DFT results

We ran r2SCANh on BaGe2O5 in Cmce, #64 and found that its magnetic moment is 0.00 μB/atom. When BaTa4O6 in P4/mmm, #123 is calculated with r²SCAN, the magnetic moment is 0.00 μB/atom.